DFT results

r2SCAN meta-GGA predicts that ScAg4 on ZnO(0001) has an interfacial energy σ of -1.95 J/m².
r2SCAN meta-GGA predicts that a Pd3Sn/In2AsP(001) Schottky junction has an interfacial energy σ of 0.40 J/m².
r2SCAN meta-GGA gives a Tm/Ga2AsSb(001) Schottky junction an interfacial energy σ of -3.20 J/m².
r2SCAN meta-GGA predicts that a HfRh/Si(110) Schottky junction has an interfacial energy σ of -0.03 J/m².
r2SCAN meta-GGA predicts that a W/Ga2AsSb(110) Schottky junction has an interfacial energy σ of 1.96 J/m².
r2SCAN meta-GGA gives a WC/SiGe(001) Schottky junction an interfacial energy σ of 2.49 J/m².
r2SCAN meta-GGA gives a TiAl/SiGe(110) Schottky junction an interfacial energy σ of 0.25 J/m².
r2SCAN meta-GGA gives an Ir/ZnS(001) Schottky junction an interfacial energy σ of 2.02 J/m².